Formula & Symmetry & Case & Functional & Remark & Result & experimental value \\
\hline
InAlPAs & R3m & - & DFT-r2SCAN & - & lowest optical phonon at the zone centre (negative if imaginary) 48.67 cm⁻¹ & - \\
Zr$_2$CrFe$_3$ & R$\bar{3}$m & - & DFT-r2SCAN & not the ground state; doubtful & lowest optical phonon at the zone centre (negative if imaginary) 148.9 cm⁻¹ & - \\
Cu$_2$Al$_2$SSe$_3$ & C2 & - & DFT-r2SCAN & - & lowest optical phonon at the zone centre (negative if imaginary) 66.15 cm⁻¹ & - \\
GaAlP$_2$ & R3m & - & N12 & - & lowest optical phonon at the zone centre (negative if imaginary) 92.23 cm⁻¹ & - \\
Y$_2$In & P6$_3$/mmc & - & DFT-PBEsol & - & lowest optical phonon at the zone centre (negative if imaginary) 63.71 cm⁻¹ & - \\
Sc2H2ClBr3 & P3m1 & - & rVV10 & - & lowest optical phonon at the zone centre (negative if imaginary) 21.22 cm⁻¹ & - \\
CuInTe$_2$ & I$\bar{4}$2d & - & DFT-r2SCAN & - & lowest optical phonon at the zone centre (negative if imaginary) 51.29 cm⁻¹; mean lattice thermal conductivity at 300 K 7.797 W/(m K); lattice thermal conductivity across the c axis at 300 K 7.790 W/(m K); lattice thermal conductivity along the c axis at 300 K 7.811 W/(m K); mean lattice thermal conductivity at 300 K with a single isotope of each element 7.893 W/(m K) & thermal conductivity = 4.9 W/(m K) (chalcopyrite, 300 K) \\
Zr2S & P63/mmc & +1.5% uniaxial strain along [0001], other dimensions held & DFT-r2SCAN & - & lowest optical phonon at the zone centre (negative if imaginary) 83.55 cm⁻¹ & - \\
SrRhZn & P$\bar{6}$m2 & - & DFT-HSE06 & - & lowest optical phonon at the zone centre (negative if imaginary) 103.1 cm⁻¹ & - \\
ZnY$_4$Se$_7$ & Cm & - & PET-OMat-S (machine-learned potential) & - & lowest optical phonon at the zone centre (negative if imaginary) -32.74 cm⁻¹ & - \\
Nb$_4$CuAl & I422 & - & DFT-HSE06 & - & lowest optical phonon at the zone centre (negative if imaginary) 86.83 cm⁻¹ & - \\
SnGe & P$\bar{3}$m1 & - & DFT-r2SCAN & - & lowest optical phonon at the zone centre (negative if imaginary) 39.38 cm⁻¹ & - \\
HgZn$_2$CdSSe$_3$ & Cm & -0.75% (001) biaxial strain & DFT-HSE06 & - & lowest optical phonon at the zone centre (negative if imaginary) 29.14 cm⁻¹ & - \\
CaMgGa$_3$ & I$\bar{4}$m2 & - & DFT-r2SCAN & doubtful & lowest optical phonon at the zone centre (negative if imaginary) 93.66 cm⁻¹ & - \\
Al$_6$N$_5$P & P31m & -1.2% (0001) biaxial strain & DFT-r2SCAN & - & lowest optical phonon at the zone centre (negative if imaginary) 208.7 cm⁻¹; mean lattice thermal conductivity at 300 K 90.45 W/(m K); lattice thermal conductivity across the c axis at 300 K 88.54 W/(m K); lattice thermal conductivity along the c axis at 300 K 94.28 W/(m K); mean lattice thermal conductivity at 300 K with a single isotope of each element 90.49 W/(m K) & - \\
Ti$_5$MoCo$_4$ & P4/mmm & -0.75% (110) biaxial strain & EAM (force field) & - & lowest optical phonon at the zone centre (negative if imaginary) 74.52 cm⁻¹ & - \\